Computed values

Task: estimate the GGA-PBEsol result for an isolated Cu adatom on Cu(111) with 0.25 ML of Co substituted into the surface layer (remark: the same calculation in r2SCAN+rVV10 missed its lab check on metal adatoms; the program warned about an electronic state; the added element's arrangement is assumed).
Answer: adsorption energy from the free atom (negative if bound) -3.237 eV

Q: What does GGA-PBEsol give for a single W adatom on one layer of pseudomorphic Al on Ru(0001) (remark: the same calculation in r2SCAN+rVV10 missed its lab check on metal adatoms; functionals disagree on its spin; the added element's arrangement is assumed)?
A: The adsorption energy from the free atom (negative if bound) is -4.542 eV.